Computed values

compound & symmetry & system & method & remark & result \\
\hline
adsorbate-free Ru(0001) surface & - & ordered monolayer of the carboxylic acid C19H38O2 (R-COOH → RCOO* + ½ H2, R = octadecyl) & r2SCAN+rVV10 on rev-vdW-DF2 geometries & this kind of calculation missed its lab check & grafting density giving the lowest per-molecule energy (of 3.97, 4.54 and 5.29) 4.54 molecules/nm² \\
a-InGaZnO (In:Ga:Zn = 1:1:4) & - & Ga atom (bonded to 4 O; 3.28 Å from the defect) at an O vacancy holding two H (charge +2; as one H on metal and a hydroxyl; the missing O was bonded to 1 In, 1 Ga and 2 Zn; nearest metals Ga at 1.9 Å, Zn at 2.0 Å, In at 2.6 Å, Ga at 3.3 Å and Zn at 3.5 Å) & r²SCAN & not checked against measurements; a learned potential made the glass; the structure isn't a minimum in HSE06; without the cell's charged background, about 0.2 eV higher per unit of positive charge; with the core hole its sign may differ & initial-state Ga 1s core-level binding energy shift relative to the Ga average in the defect-free film -0.21 eV; initial-state Ga 1s core-level binding energy shift relative to the same atom in the defect-free structure 0.11 eV \\
bare Al(111) & - & band of the torsion of CH3 bonded to N (3 modes per cell) at the reacting site after the step Hf(NMe2)4 → Hf(NMe2)3* + NMe2*, 1.1 nm² cell & r2SCAN+rVV10 & such values missed their lab check in r2SCAN+rVV10; the product may have lower forms & harmonic vibrational frequency of the band's lowest mode 305 cm^-1; upper end of the band's harmonic frequency range 348 cm^-1 \\
amorphous In-Ga-Zn oxide (In:Ga:Zn = 1:4:1) & - & O atom (neighbours Ga at 1.90 Å (which has 4 O), Ga at 1.93 Å (5 O), Ga at 2.01 Å (5 O), Zn at 2.05 Å (4 O); 2.34 Å from the defect) at an O vacancy (charge 0; the missing O was bonded to 1 In, 1 Ga and 2 Zn; nearest metals Zn at 1.7 Å, In at 1.7 Å, Zn at 1.8 Å, Ga at 2.4 Å and Ga at 3.6 Å) & r²SCAN & such values missed their lab check; a learned potential made the glass & ¹⁷O quadrupolar coupling constant C_Q 0.92 MHz; η (EFG) 0.59 \\
a-InGaZnO (In:Ga:Zn = 3:2:1) & - & O atom (bonded to 2 In, 1 Ga and 1 Zn; to 1 In, 1 Ga and 1 Zn without the defect; 3.67 Å from the defect) at interstitial H (charge +1; as a hydroxyl; nearest metals Ga at 2.5 Å, In at 2.7 Å, Zn at 2.8 Å, Ga at 3.1 Å and In at 3.1 Å) & r²SCAN & such values missed their lab check; a learned potential made the glass; includes a lasting rearrangement of the glass & ¹⁷O quadrupolar coupling constant C_Q 1.98 MHz; η (EFG) 0.58 \\
reaction SiH3CH3* → CH3* + SiH3* on Si-terminated MnP-type RhSi(011) (axes b < a < c) precovered with 8.8 Cl per nm² & - & 1.58 nm² cell & rev-vdW-DF2 & this method missed its lab check on clean surfaces' barriers; the saddle has no imaginary mode on a rigid slab; it binds differently on the clean surface & change in apparent activation energy relative to the clean surface, both measured from the gas phase -0.86 eV \\
C-type Y$_{2}$O$_{3}$ & - & F dopant on an O site paired with a Hf dopant on an Y site, charge -2, spin 1, on the Y site with 6 O at a mean 2.28 Å, about C1 symmetry, nucleus: Y with 6 O at 2.28 to 2.35 Å, 3.75 Å from the atom with the most spin & HSE06 & hardly checked against measurements for such a metal; the orbital term is left out, and may be large; the isotropic part lacks core polarization & smallest-magnitude principal component of A(⁸⁹Y) -19.4 MHz; ⁸⁹Y hyperfine A-tensor eigenvalue of second-largest magnitude -19.6 MHz; ⁸⁹Y principal hyperfine coupling constant (largest in magnitude) -22.7 MHz \\
aqueous-phase reaction [Sn(C$_{2}$H$_{8}$NO)(OH)(H$_{2}$O)$_{3}$]²⁺ + C$_{2}$H$_{7}$NO → [Sn(C$_{2}$H$_{8}$NO)$_{2}$(OH)$_{2}$]²⁺ + 2 H$_{2}$O & - & ligand, in any protonation state: ethanolamine & LC-ωPBE-D3(BJ)/SMD//B3LYP-D4 with no outer waters & the same calculation in ωB97M-V/SMD missed its lab check; the method's mean absolute error on like measurements is 10.4 log units & common logarithm of the equilibrium binding constant at 25 °C 8.6 \\
an O vacancy with added S near the interface of amorphous SiO2 on amorphous InGaZnO4 & - & 0.8 Å into the amorphous InGaZnO4 from interface 1 & HISS & one site in one model; the glass itself may hold the carrier; the passivant doesn't stay bonded at the defect; includes a wider rearrangement of the stack; an unsure charge correction; its depth differs with its charge; the same calculation in HSE06 missed its lab check & (+6/0) charge transition level above the VBM of amorphous InGaZnO$_{4}$ 2.74 eV \\
cleavage of the Zr–O bond by aqueous F⁻ in the Zr(OH)$_{3}$-OZr(OH)$_{3}$ cluster model of ZrO$_{2}$ & - & 3 further explicit waters, etchant at 1 mol/L, a path on which the metal first binds the new group & LC-ωPBE-D3(BJ)/SMD//B3LYP-D4 & this method missed its lab check; includes the metal's uptake of water; the metal may hold too few waters; forms with a further bridge, which can be much lower, were left out & free energy of the pre-reaction complex with respect to the isolated reactants at 25 °C -29.7 kJ/mol; G(TS1) − G(separated reactants) for Zr–F formation at 25 °C -17.7 kJ/mol; ΔG(separated reactants → intermediate) at 25 °C, with the bond still intact and a new ligand other than water on the metal -96.7 kJ/mol; ΔG(isolated reactants → transition state 2) for cleavage of the Zr–O bond at 25 °C -43.5 kJ/mol \\
cubic Al$_{3}$Sc & #221 & In randomly substituted for Al, 5.8 per 100 lattice sites, or 8% of the Al sites & GGA-PBEsol & - & typical d$_{NN}$(In–In) 3.37 angstrom; typical distance d(In–Sc) to the closest Sc atom 2.93 angstrom; typical distance d(In–Al) to the closest Al atom 2.92 angstrom; typical d$_{NN}$(Sc–Sc) 4.06 angstrom; typical distance d(Sc–Al) to the closest Al atom 2.86 angstrom; typical d$_{NN}$(Al–Al) 2.85 angstrom \\
bixbyite In2O3 & Ia-3 & P on O's site, charge +3, P relaxed off the site, like an interstitial beside a vacancy, no free-carrier scattering, 1e20 defects/cm³ & r2SCAN + T-matrix and Boltzmann transport & this method missed its lab check on dopants that give free carriers; the defect's scattering is probably a little low & mean defect-induced phonon scattering rate at 0.5 THz 0.38 ns⁻¹; mean defect-induced phonon scattering rate at 1 THz 7.9 ns⁻¹; mean defect-induced phonon scattering rate at 1.5 THz 81 ns⁻¹; mean defect-induced phonon scattering rate at 2 THz 230 ns⁻¹; mean defect-induced phonon scattering rate at 3 THz 180 ns⁻¹; mean defect-induced phonon scattering rate at 4 THz 170 ns⁻¹ \\